Simulation summary

1. gaseous Si(NH2)2, name: diamidosilicon: ωB97M-V//ωB97X-D3(BJ) ΔE for cation relaxation from the neutral equilibrium structure -0.55 eV
2. the gas-phase dissociative electron attachment e⁻ + Y(OMe)3 → Y(OMe)2 + OCH3⁻: B2GP-PLYP-D3(BJ)//ωB97X-D3(BJ) (remark: not checked against measurements) thermochemical threshold at 0 K 3.22 eV
3. model SiOCH: methylated a-SiO2, 2.8 Si-CH3 nm⁻², 1.4 OH nm⁻², tris(acetylacetonato)ruthenium adsorbed on a full inhibitor layer of acetic acid (bound by AcOH + OH* → C2H3O2* + H2O; 0.7 per nm²), 1.45 nm² of surface per supercell: transition-state theory on HSE06-D3(BJ)//r2SCAN+rVV10 (remark: not checked against measurements; crowded by its periodic images; one patch of a glass that a learned potential made; the slab may have a lower form; with estimated vibrations) molecular desorption activation energy from the local Arrhenius slope at 250 °C 1.07 eV, log10 k_des (k_des in s⁻¹) for desorption of the intact molecule at 150 °C 6.5, log10 k_des (k_des in s⁻¹) for desorption of the intact molecule at 250 °C 9.0, log10 k_des (k_des in s⁻¹) for desorption of the intact molecule at 350 °C 10.6
4. substrate-free Hf0.5Zr0.5O2 film with a thickness of 8 cation layers, cut parallel to the (011) plane of the polar Pca21 crystal, polar c axis, alternating Hf and Zr planes, 1×2 supercell, 1 F⁻ adsorbed on the positive surface and 1 O replaced by F on the negative surface per 75 Å² cell: one-shot HSE06 on r2SCAN+rVV10 orbitals and geometries (remark: not checked against measurements; includes the effect of the field from its faces' net charge) slab excess energy over the bulk crystal and isolated HF and H2O at 0 K, divided by the combined area of both faces 1.155 J m-2, excess energy over the bulk monoclinic (P21/c) polymorph and free HF and H2O molecules at 0 K 404.0 meV per cation
5. rutile TiO2 with 1 Ca for Ti and 2 F for O in 16 formula units, lowest arrangement found, stress-free, space group P1, the ideal rutile cell's axes a ≤ b: LDA (remark: not checked against measurements; the rutile cell can't hold a distortion that may lower it; undoped rutile TiO2 comes out much too soft; includes local shifts around the defects) mean Ti polar displacement along the a axis 0.004 angstrom, mean Ti polar displacement along the b axis 0.010 angstrom, c component of the average Ti polar displacement 0.010 angstrom
6. gaseous tris(acetylacetonato)aluminium (Al(acac)3), C atom (bonded to H and 2 C; one of 3 alike), isolated gas-phase molecule: r2SCAN+rVV10 carbon–hydrogen bond length 1.08 angstrom, d(C–C) 1.40 angstrom
7. cubic diamond (C), As substitutional (AsC), net charge +1 e: HSE06 (remark: from a small supercell, whose images affect the defect strongly) isotropic on-site force constant of As 58.6 eV/Å²
8. amorphous In-Ga-Zn-O (In:Ga:Zn = 1:1:2), Ga atom (neighbours O at 1.77, 1.83, 1.86 and 2.06 Å; nearest metal Ga at 2.74 Å; 3.21 Å from the defect) at an O vacancy (charge +2; the missing O was bonded to 2 Ga and 1 Zn; nearest metals Zn at 1.9 Å, Ga at 2.2 Å, Zn at 2.5 Å, Zn at 2.6 Å and Ga at 2.9 Å): LAK on r2SCAN geometries (remark: such values missed their lab check; a learned potential made the glass; includes a lasting rearrangement of the glass) ⁷¹Ga quadrupolar coupling constant C_Q 36.8 MHz, EFG asymmetry parameter η 0.72
9. non-polar orthorhombic (Pbcn) HfO2 with Zr on 75% of the cation sites, with the dopants filling adjacent cation planes in turn, normal to the polar phase's c axis, relaxed lattice, Zr24Hf8O64 simulation cell: r2SCAN+rVV10 (remark: not checked against measurements) total energy relative to the ferroelectric orthorhombic phase (Pca21) 99.0 meV per formula unit
10. clean CoSi2(111) surface with Si–Co–Si trilayer termination, surface Si atom (bonded to 3 Co and Si, and to Mo of the adsorbate; level with the adsorbate-free surface's top heavy atom; one of 2 alike) beside reacted Mo(CO)6 (split into C5MoO5 (on Co and Si) and CO (on Co)), coverage 0.91 × 10¹⁴ cm⁻²: r2SCAN ΔSCF on r2SCAN+rVV10 geometries (remark: its lab check passed, but had no case like this; other products may be lower) Si 2p3/2 core-electron binding energy (CEBE) from E_F on a scale anchored to one measured line 98.84 eV, binding energy offset of the silicon 2p3/2 photoemission peak from the substrate's own peak -0.55 eV, ΔBE_initial(Si 2p3/2) vs. substrate peak -0.27 eV, Si 2p3/2 core-level shift from the substrate line (final-state part only) -0.28 eV
11. non-crystalline TiO2 with 4.1 surface OH groups per square nanometer, reaction O-H* + MoOCl4 → O-MoOCl3* + HCl, 1.46 nm² of surface per supercell: HSE06-D3(BJ)//r2SCAN+rVV10 (remark: not checked against measurements; one patch of a glass that a learned potential made) reaction energy to the adsorbed products, relative to the separated reactants -1.39 eV, ΔE_rxn (separated reactants → separated products) -0.99 eV, desorption energy of the gaseous by-product 0.41 eV
12. the gas-phase dissociation BCl3(OMe2) → BCl2(OMe2) + Cl: B2GP-PLYP-D3(BJ)//ωB97X-D3(BJ) (remark: not checked against measurements) bond dissociation energy (BDE) at 0 K 4.87 eV
13. non-crystalline Al2O3 with 7.2 surface OH groups per square nanometer, reaction O-H* + MoOCl4 → O-MoOCl3* + HCl at a full inhibitor layer of acetylacetone (enol) (bound by Hacac + OH* → C5H7O2* + H2O; 3.6 per nm²), lateral cell area 1.11 nm², under 10 Pa of gas: transition-state theory on rev-vdW-DF2//r2SCAN+rVV10 (remark: not checked against measurements; from a constrained structure, not a true saddle; one patch of a glass that a learned potential made; the adsorbed precursor is ionized, so this holds only at about one per cell; the slab has a lower form; with estimated vibrations) Arrhenius parameter E_a for the rate constant from the adsorbed state at 400 °C 2.01 eV, log10(k/s⁻¹) from the adsorbed state at 400 °C -2.8
14. Bi substituting for Al at the Σ5 (210)[001] symmetric tilt grain boundary in fcc Al, one Bi atom per 0.18 nm² of boundary, pulled along its normal at 0 K with the lateral lattice held, 32-site bicrystal 4.0 Å across at its narrowest with boundaries 15 Å apart, strain counted from the clean bicrystal's length, tension positive: r2SCAN normal stress at 0% strain -7.2 GPa, normal stress at 3% strain -2.9 GPa, normal stress at 6% strain 0.8 GPa, normal stress at 9% strain 3.2 GPa, normal stress at 12% strain 4.3 GPa, normal stress at 15% strain 3.4 GPa
15. reaction Ru(dmbd)(CO)3* + O* → Ru(CH3C(CH)C(CH2)CH3)(CO)3* + OH* on Ru(0001), dmbd: 2,3-dimethylbutadiene: rev-vdW-DF2 TS C···H distance (bond cleavage) 1.35 angstrom, H-O bond length in the transition state (forming bond) 1.32 angstrom, magnitude of the TS imaginary frequency with the slab atoms held fixed 1453 cm^-1, transition-state net Bader charge of the adsorbate -1.62 e, E_ZPE(TS) − E_ZPE(IS) -0.14 eV
16. Si-N bond breaking by H2O (aqueous, Si3N4 cluster model Si(NHSiH3)2(NH2)-NHSiH3), neat H₂O, associative path, 3 added explicit H₂O: ωB97M-V/C-PCM//B3LYP-D4 (remark: this method missed its lab check; in ωB97M-V/SMD it lies below a neighboring minimum, so is no barrier from that side) ΔG(separated reactants → Si-N cleavage TS3) at 25 °C 40.6 kJ mol⁻¹
17. initially bare TiN(100), after adsorbing 11.2 Br per nm², 0.71 nm² cell: r2SCAN+rVV10 (remark: a rebuilt layer, which a real surface needn't reach; from a provisional projection) initial mean ICOHP of intact Ti–N backbonds, surface Ti later bonded to 1 added Br -3.52 eV, mean ICOHP per intact Ti–N back bond in the modified surface, surface Ti carrying 1 added Br -3.17 eV
18. monoclinic InGaZnO4 (P2/m, monoclinic), substitutional Cr on the Ga site (CrGa), Ga and Zn ordered in rows, charge 0, spin 3/2, about Cs symmetry, nucleus: In with 6 O at 2.15 to 2.21 Å, 3.63 Å from the atom with the most spin, mean of 2 alike: HSE06 (remark: the isotropic part lacks core polarization) smallest-magnitude principal value of the ¹¹⁵In hyperfine tensor 14.0 MHz, indium-115 hyperfine tensor eigenvalue with the second-largest absolute value 14.1 MHz, ¹¹⁵In HFC tensor principal value of greatest magnitude 16.5 MHz
19. gas-phase reaction GaH2Ph → GaH + C6H6: r2SCAN-D4//PBE0-D3(BJ) (remark: not checked against measurements) reaction enthalpy at 298 K 74.7 kJ mol⁻¹
20. single copper atom on the clean, distorted (100) face of cubic TaN: rev-vdW-DF2 (remark: the same calculation in r2SCAN+rVV10 missed its lab check on metal adatoms; a soft, vacancy-free slab, unlike the real crystal) ΔE_ads from the free atom (negative = exothermic) -2.260 eV
21. SnS monolayer (SnS structure type), ε_armchair = +4%, zigzag axis fixed, relaxed from a polar configuration: r2SCAN (remark: not checked against measurements) 2D stress in the armchair direction (tensile positive) 0.46 N/m, 2D normal stress along the zigzag axis (tension positive, compression negative) 0.59 N/m
22. gaseous SiH3(OMe), name: methoxysilane: ωB97X-D3(BJ) shortest central atom–ligand distance d(Si–H) 1.478 angstrom, longest center-to-ligand Si–H distance 1.488 angstrom, silicon–oxygen distance 1.645 angstrom, smallest H–Si–H bond angle 108 degrees, widest H–Si–H angle 110 degrees, min ∠H-Si-O 107 degrees
23. the reaction CH3NCH* → CH3N* + CH* on Mo(110): RPBE//rev-vdW-DF2 (remark: not checked against measurements) reaction energy with each species adsorbed separately -1.05 eV
24. alpha-MoSi2, substitutional Cu on the Mo site (CuMo): RPBE (remark: not checked against measurements) defect relaxation volume 1.0 Å³, dE_f/dε for biaxial strain in the (001) plane, tension positive -57 meV/%, strain derivative of the defect formation energy under uniaxial tension along [100] -22 meV/%